Calculated properties

Compound & Case & Functional & Remark & Result \\
\hline
clean Mo(110) & tetrakis(dimethylamido)hafnium adsorbed on a full inhibitor layer of acetylacetone (enol) (bound by Hacac → C5H7O2* + ½ H2; 3.3 per nm²), less one molecule per cell,, lateral cell area: 1.54 nm² & transition-state theory on optB88-vdW//r2SCAN+rVV10 & not checked against measurements; with estimated vibrations & Arrhenius activation energy E$_a$,des for desorption of the intact molecule, T = 250 °C 0.88 eV; decadic logarithm of the molecular desorption rate constant in s⁻¹ at 150 °C 8.6; decadic logarithm of the molecular desorption rate constant in s⁻¹ at 250 °C 10.7; decadic logarithm of the molecular desorption rate constant in s⁻¹ at 350 °C 12.0 \\
clean TiN(100) & methoxo(methyl)bis(methylcyclopentadienyl)hafnium adsorbed, lateral cell area: 1.16 nm² & transition-state theory on r2SCAN+rVV10 & not checked against measurements & Arrhenius activation energy E$_a$,des for desorption of the intact molecule, T = 250 °C 1.32 eV; log10 of the prefactor of molecular desorption in s⁻¹ at 250 °C 20.5; decadic logarithm of the molecular desorption rate constant in s⁻¹ at 150 °C 4.7; decadic logarithm of the molecular desorption rate constant in s⁻¹ at 250 °C 7.7; decadic logarithm of the molecular desorption rate constant in s⁻¹ at 350 °C 9.8; decadic logarithm of the molecular desorption rate constant in s⁻¹ at 450 °C 11.2 \\
clean W(110) & MoCl5 adsorbed on a full inhibitor layer of methanesulfonic acid (bound by MeSO3H → CH3SO3* + ½ H2; 6.1 per nm²), lateral cell area: 1.48 nm² & transition-state theory on rev-vdW-DF2//r2SCAN+rVV10 & not checked against measurements; each molecule is taken to wait as the bound ion; the adsorbed precursor is ionized, so this holds only at about one per cell; with estimated vibrations & Arrhenius activation energy E$_a$,des for desorption of the intact molecule, T = 400 °C 1.50 eV; decadic logarithm of the molecular desorption rate constant in s⁻¹ at 250 °C 2.3; decadic logarithm of the molecular desorption rate constant in s⁻¹ at 400 °C 5.6; decadic logarithm of the molecular desorption rate constant in s⁻¹ at 550 °C 7.6 \\
clean Cu(111) & HfCl4 adsorbed on a full inhibitor layer of iodoethane (bound by EtI → C2H5* + I*; 2.7 per nm²), less one molecule per cell,, lateral cell area: 1.48 nm² & transition-state theory on optB88-vdW//r2SCAN+rVV10 & not checked against measurements; with estimated vibrations & Arrhenius activation energy E$_a$,des for desorption of the intact molecule, T = 250 °C 1.02 eV; decadic logarithm of the molecular desorption rate constant in s⁻¹ at 150 °C 4.7; decadic logarithm of the molecular desorption rate constant in s⁻¹ at 250 °C 7.0; decadic logarithm of the molecular desorption rate constant in s⁻¹ at 350 °C 8.6 \\
clean Co(0001) & (benzene)(1,3-cyclohexadiene)ruthenium adsorbed, lateral cell area: 0.84 nm² & transition-state theory on optB88-vdW//r2SCAN+rVV10 & not checked against measurements; crowded by its periodic images; the adsorbed molecule has a nearly broken bond & Arrhenius activation energy E$_a$,des for desorption of the intact molecule, T = 250 °C 1.92 eV; decadic logarithm of the molecular desorption rate constant in s⁻¹ at 150 °C -5.2; decadic logarithm of the molecular desorption rate constant in s⁻¹ at 250 °C -0.8; decadic logarithm of the molecular desorption rate constant in s⁻¹ at 350 °C 2.2; decadic logarithm of the molecular desorption rate constant in s⁻¹ at 450 °C 4.3 \\
clean Ru(0001) & bis(ethylcyclopentadienyl)ruthenium adsorbed on a full inhibitor layer of 1,2-ethanedithiol (bound by ethanedithiol → C2H5S2* + ½ H2; 3.2 per nm²), less one molecule per cell,, lateral cell area: 1.57 nm² & transition-state theory on rev-vdW-DF2//r2SCAN+rVV10 & not checked against measurements; with estimated vibrations & Arrhenius activation energy E$_a$,des for desorption of the intact molecule, T = 250 °C 0.96 eV; decadic logarithm of the molecular desorption rate constant in s⁻¹ at 150 °C 6.8; decadic logarithm of the molecular desorption rate constant in s⁻¹ at 250 °C 9.0; decadic logarithm of the molecular desorption rate constant in s⁻¹ at 350 °C 10.5 \\
amorphous Al$_2$O$_3$ surface with an OH density of 7.2 nm⁻² & dicarbonyl(methylcyclopentadienyl)(nitrosyl)molybdenum adsorbed on a full inhibitor layer of bis(dimethylamino)dimethylsilane (bound by SiMe2(NMe2)2 + H* → SiC4H12N* + C2H7N; 1.8 per nm²), less one molecule per cell,, lateral cell area: 1.11 nm² & transition-state theory on HSE06-D3(BJ)//r2SCAN+rVV10 & not checked against measurements; one patch of a glass that a learned potential made; the slab has a lower form; with estimated vibrations & Arrhenius activation energy E$_a$,des for desorption of the intact molecule, T = 250 °C 1.05 eV; decadic logarithm of the molecular desorption rate constant in s⁻¹ at 150 °C 6.7; decadic logarithm of the molecular desorption rate constant in s⁻¹ at 250 °C 9.1; decadic logarithm of the molecular desorption rate constant in s⁻¹ at 350 °C 10.7 \\
amorphous SiO2 with 4.1 OH per nm² & RuO4 adsorbed on a full inhibitor layer of 2,2,6,6-tetramethyl-3,5-heptanedione (enol) (bound by Hthd + OH* → C11H19O2* + H2O; 1.4 per nm²), less one molecule per cell,, 1.45 nm² cell & transition-state theory on HSE06-D3(BJ)//r2SCAN+rVV10 & not checked against measurements; one patch of a glass that a learned potential made; the slab has a lower form; with estimated vibrations & Arrhenius activation energy E$_a$,des for desorption of the intact molecule, T = 250 °C 0.48 eV; decadic logarithm of the molecular desorption rate constant in s⁻¹ at 150 °C 9.7; decadic logarithm of the molecular desorption rate constant in s⁻¹ at 250 °C 10.8; decadic logarithm of the molecular desorption rate constant in s⁻¹ at 350 °C 11.5 \\
amorphous TiO$_2$ surface with an OH density of 4.1 nm⁻² & bis(ethylcyclopentadienyl)ruthenium adsorbed on a full inhibitor layer of acetic acid (bound by AcOH + OH* → C2H3O2* + H2O; 4.1 per nm²), lateral cell area: 1.46 nm² & transition-state theory on r2SCAN+rVV10 & not checked against measurements; one patch of a glass that a learned potential made; with estimated vibrations & Arrhenius activation energy E$_a$,des for desorption of the intact molecule, T = 250 °C 0.87 eV; log10 of the prefactor of molecular desorption in s⁻¹ at 250 °C 18.2; decadic logarithm of the molecular desorption rate constant in s⁻¹ at 150 °C 7.9; decadic logarithm of the molecular desorption rate constant in s⁻¹ at 250 °C 9.9; decadic logarithm of the molecular desorption rate constant in s⁻¹ at 350 °C 11.2 \\
amorphous HfO$_2$ surface with an OH density of 6.7 nm⁻² & bis(cyclopentadienyl)ruthenium adsorbed, lateral cell area: 1.19 nm² & transition-state theory on ωB97M-V//r2SCAN+rVV10 & not checked against measurements; one patch of a glass that a learned potential made & Arrhenius activation energy E$_a$,des for desorption of the intact molecule, T = 250 °C 1.04 eV; decadic logarithm of the molecular desorption rate constant in s⁻¹ at 150 °C 3.8; decadic logarithm of the molecular desorption rate constant in s⁻¹ at 250 °C 6.2; decadic logarithm of the molecular desorption rate constant in s⁻¹ at 350 °C 7.8; decadic logarithm of the molecular desorption rate constant in s⁻¹ at 450 °C 9.0 \\
β-Si$_3$N$_4$(0001) surface with OH and NH densities of 6.0 and 6.0 nm⁻², respectively & MoO2Br2 adsorbed, lateral cell area: 1.50 nm² & transition-state theory on ωB97M-V//r2SCAN+rVV10 & not checked against measurements; the slab has a lower form & Arrhenius activation energy E$_a$,des for desorption of the intact molecule, T = 250 °C 0.70 eV; decadic logarithm of the molecular desorption rate constant in s⁻¹ at 150 °C 9.6; decadic logarithm of the molecular desorption rate constant in s⁻¹ at 250 °C 11.2; decadic logarithm of the molecular desorption rate constant in s⁻¹ at 350 °C 12.3; decadic logarithm of the molecular desorption rate constant in s⁻¹ at 450 °C 13.1 \\
model native oxide of W: a-WO$_3$, 4.1 OH nm⁻² & MoO2Cl2 adsorbed on a full inhibitor layer of (dimethylamino)trimethylsilane (bound by SiMe3(NMe2) + H* → SiC3H9* + C2H7N; 2.7 per nm²), less one molecule per cell,, lateral cell area: 1.46 nm² & transition-state theory on ωB97M-V//r2SCAN+rVV10 & not checked against measurements; one patch of a glass that a learned potential made; with estimated vibrations & Arrhenius activation energy E$_a$,des for desorption of the intact molecule, T = 400 °C 0.80 eV; decadic logarithm of the molecular desorption rate constant in s⁻¹ at 250 °C 10.3; decadic logarithm of the molecular desorption rate constant in s⁻¹ at 400 °C 12.1; decadic logarithm of the molecular desorption rate constant in s⁻¹ at 550 °C 13.1 \\
a-Si$_2$N$_2$O with mixed termination (1.7 NH$_2$ + 3.4 OH + 3.4 NH per nm²) & (tert-butyl)phosphine adsorbed, lateral cell area: 1.18 nm² & transition-state theory on rev-vdW-DF2//r2SCAN+rVV10 & not checked against measurements; one patch of a glass that a learned potential made; the slab has a lower form & Arrhenius activation energy E$_a$,des for desorption of the intact molecule, T = 250 °C 0.37 eV; decadic logarithm of the molecular desorption rate constant in s⁻¹ at 150 °C 11.7; decadic logarithm of the molecular desorption rate constant in s⁻¹ at 250 °C 12.6 \\
monoclinic ZrO$_2$($\bar{1}$11), hydroxylated (4.5 bridging OH per nm²) & bis(ethylcyclopentadienyl)ruthenium adsorbed on a full inhibitor layer of butanal (bound by butanal + H* → C4H9O*; 3.0 per nm²), less one molecule per cell,, lateral cell area: 1.33 nm² & transition-state theory on r2SCAN+rVV10 & not checked against measurements; with estimated vibrations & Arrhenius activation energy E$_a$,des for desorption of the intact molecule, T = 250 °C 1.03 eV; log10 of the prefactor of molecular desorption in s⁻¹ at 250 °C 18.2; decadic logarithm of the molecular desorption rate constant in s⁻¹ at 150 °C 6.0; decadic logarithm of the molecular desorption rate constant in s⁻¹ at 250 °C 8.3; decadic logarithm of the molecular desorption rate constant in s⁻¹ at 350 °C 9.9 \\